Simulation summary

According to DFT-HSE06, a substitutional Ge impurity at the Al site adjacent to a substitutional Ge impurity at the Al site in AlN (charge +1, spin 1/2, about Cs symmetry, nucleus: Al with 4 N at 1.87 to 1.89 Å, 3.17 Å from the atom with the most spin, mean of 2 alike) (remark: this charge is never the stable one; the isotropic part lacks core polarization) has an a_iso(²⁷Al) of -8.99 MHz and an axial part b of the aluminum-27 hyperfine interaction (A∥ = A_iso + 2b) of -0.36 MHz.
According to DD-PBE0 on HSE06 geometries, a substitutional Cl impurity at the O site adjacent to a substitutional Ge impurity at the Al site in corundum (Al₂O₃) (charge +1, spin 1/2, about C1 symmetry, nucleus: Al with 5 O at 1.77 to 2.02 Å and 1 Cl at 2.12 Å, 4.07 Å from the atom with the most spin) (remark: this charge is never the stable one; the isotropic part lacks core polarization) has an a_iso(²⁷Al) of 5.23 MHz and an axial part b of the aluminum-27 hyperfine interaction (A∥ = A_iso + 2b) of 0.59 MHz.